Q: What does DFT-r2SCAN give for a strontium substitutional on yttrium in yttrium copper selenide YCuSe<sub>2</sub> (P2<sub>1</sub>/c) (substitution level 1/8)?
A: The substitutional energy is 1.1 eV.

Q: What does DFT-r2SCAN give for ZrSnS<sub>3</sub>Se (Pmn2<sub>1</sub>)?
A: The computed widest band gap in the vicinity of the Fermi level is 0.337 eV and the computed HOMO-LUMO gap is 0.337 eV.

Task: estimate the DFT-PBEsol result for CsNa2H3 (Immm).
Answer: computed VBM–CBM gap 2.7 eV

Task: estimate the r²SCAN+D3(BJ)-ATM result for a neutral Ga-on-Ti antisite in Ti2ZnGa (P4/mmm) (32-atom cell, from the pure elements).
Answer: energy of formation 0.4 eV

Q: What does PET-OMAD-S (machine-learned potential) give for GeSSe (Pmm2) (remark: doubtful: it includes the strain energy of another functional's geometry)?
A: The enthalpy of formation is -0.2 eV per atom.

Task: estimate the DFT-r2SCAN result for the indium gallium aluminum antimonide In<sub>4</sub>Ga<sub>3</sub>AlSb<sub>8</sub> (Cm).
Answer: cell parameter a 29.47 angstrom, cell length b 4.494 angstrom and unit-cell parameter c 7.783 angstrom

Task: estimate the DFT-PBEsol result for Ti2Ta2Ru3Cu (R3m).
Answer: electronic density of states near the Fermi level (within about 0.4 eV) 0.756 states/eV per atom

Q: What does HSEsol+SOC give for a sheet of Sr2TeBr2 (R-3m) (3 layers) (remark: doubtful: the result may owe much to the strain of another method's geometry)?
A: The computed direct band gap is 3.706 eV.

Task: estimate the DFT-PBEsol result for a copper substitutional on zinc in a sheet of tin zinc sulfide SnZnS<sub>2</sub> (substitution level 1/8).
Answer: total magnetic moment per cell 1 μB and highest spin magnetic moment among all atomic sites 0.197 μB

Q: What does evGW0@r²SCAN give for Hf<sub>4</sub>Te<sub>3</sub>SeH<sub>4</sub>I<sub>4</sub> (R3m)?
A: The computed VBM–CBM gap is 2.5 eV.

Q: What does DFT-HSE06 give for a (010)-oriented surface of zirconium titanium germanide Zr<sub>2</sub>Ti<sub>3</sub>Ge<sub>4</sub> (P2<sub>1</sub>/c) (13.8 Å thick layer) (remark: doubtful: it includes the strain energy of another functional's geometry)?
A: The surface energy is 2.2 J/m2.

Q: What does PET-OMAD-S (machine-learned potential) give for a neutral N-on-C antisite (site 4 of 6) in Ti5Nb2C6N (P1) (28-atom cell, from the pure elements)?
A: The energy of formation is -1.9 eV.

Task: estimate the DFT-r2SCAN result for a neutral gallium vacancy defect in scandium gallium nitride Sc<sub>5</sub>Ga<sub>2</sub>N<sub>7</sub> (C2/m) (supercell of 42 atoms).
Answer: computed widest band gap in the vicinity of the Fermi level 1.403 eV and computed HOMO-LUMO gap 0.000 eV

Q: What does DFT-PBEsol give for a neutral cerium-on-cobalt antisite defect in cerium cobalt silicide CeCoSi (P4/nmm) (pure-element reservoirs, 24-atom supercell)?
A: The energy of formation is 3.0 eV.

Task: estimate the DFT-r2SCAN result for a (110)-oriented surface of intermetallic Mg<sub>4</sub>ScRh<sub>5</sub> (P4/mmm) (4.4 Å thick layer).
Answer: electron work function 3.9 eV

Q: What does DFT-r2SCAN give for C substituting for N (site 2 of 3) in In6N3PAs2 (Cm) (1 in 9) (remark: doubtful)?
A: The substitutional energy is 1.8 eV.